First-principles data

## monoclinic VNiIr intermetallic [Cm, no. 8]
r²SCAN results
mean Bader basin volume (V): 9.0 Å³
mean Bader basin volume (Ni): 11.1 Å³
mean Bader basin volume (Ir): 17.7 Å³

## monoclinic H6I2Ni [C2/m, no. 12]
r²SCAN+rVV10 results
mean Bader basin volume (Ni): 14.5 Å³
mean Bader basin volume (H): 9.7 Å³
mean Bader basin volume (I): 44.2 Å³

## MnAu5Sb [P4/mmm]
r²SCAN results
mean Bader basin volume (Mn): 11.1 Å³
mean Bader basin volume (Au): 20.5 Å³
mean Bader basin volume (Sb): 22.8 Å³

## monoclinic yttrium aluminum vanadium oxide (Y2AlVO6) [P2_1/c, no. 14]
r²SCAN+U results
mean Bader basin volume (Y): 11.9 Å³
mean Bader basin volume (Al): 3.1 Å³
mean Bader basin volume (V): 7.6 Å³
mean Bader basin volume (O): 12.1 Å³